Calculated properties

We ran r2SCAN+rVV10 on ThNI in P4/nmm and found that its shear modulus μ is 29 GPa and its E is 70 GPa.
We ran r2SCAN+rVV10 on PdSbSe in P213 and found that its shear modulus μ is 37 GPa and its E is 99 GPa.
When intermetallic ErFe3Co2 in P6/mmm is calculated with DFT (r2SCAN), the shear modulus μ is 69 GPa and the E is 178 GPa.
We ran r2SCAN+rVV10 on the rubidium gold iodide Rb3Au3I8 in C2/c and found that its shear modulus μ is 5 GPa and its E is 13 GPa.
When the nickel rhodium boride Ni2RhB in Pnma is calculated with DFT (r2SCAN), the shear modulus μ is 79 GPa and the E is 215 GPa.
When the barium bismuth arsenide BaBiAs2 in C2/m is calculated with r2SCAN+rVV10, the shear modulus μ is 22 GPa and the E is 56 GPa.
When the magnesium mercury cadmium selenide MgHg2Cd2Se5 in C2 is calculated with r2SCAN+rVV10, the shear modulus μ is 14 GPa and the E is 39 GPa.
When MgCd3Te4 in P-4m2 is calculated with r2SCAN+rVV10, the shear modulus μ is 13 GPa and the E is 36 GPa.
We ran DFT-PBEsol on Fe2GeSi in P4/mmm and found that its shear modulus μ is 85 GPa and its E is 228 GPa.
When Zr4CN3 in C2/m is calculated with DFT (r2SCAN), the shear modulus μ is 167 GPa and the E is 412 GPa.
When perovskite CaTaO2N is calculated with DFT (r2SCAN), the shear modulus μ is 119 GPa and the E is 297 GPa.
We ran r2SCAN+rVV10 on HfCd7Sn8Sb8As8 in P1 and found that its shear modulus μ is 18 GPa and its E is 48 GPa.